Q: What does HSE06@PBE give for CsRbO [No. 216]?
A: The calculated band gap is 3.08 eV.

Q: What does DFT (PBE) give for CdCu3O4 [P3m1]?
A: The volume is 12.9 Å³ per atom.

Task: estimate the PBE+rVV10L result for Mn6IrNiN2 [Fm-3m].
Answer: magnetic moment 1.74 μB per atom

Task: estimate the HSE06@PBE result for a 2D sheet of ordered SnSe0.5S1.5 (in-plane strain: +0.75%, biaxial).
Answer: electron affinity 5.12 eV